Crystal; Symmetry; Method; Remark; Enthalpy of mixing ΔH_mix from the F-43m end members InAs and InSb [meV atom⁻¹]
In2SbAs; P-4m2; DFT-HSE06; doubtful: it includes the strain energy of another functional's geometry; 24.74